{"formula": "amorphous InGaZnO4 (cooled at 270 K/ps)", "case": "O atom (bonded to 2 Ga and 1 Zn; 3.49 Å from the defect) at an O vacancy (charge 0; the missing O was bonded to 3 In and 1 Ga; nearest metals In at 1.5 Å, In at 2.1 Å, In at 2.4 Å, Ga at 2.8 Å and In at 3.7 Å)", "xc": "DFT (r2SCAN)", "remark": "such values missed their lab check; a learned potential made the glass", "C_Q (e²qQ/h) of ¹⁷O [MHz]": 3.74, "quadrupole asymmetry parameter η": 0.73}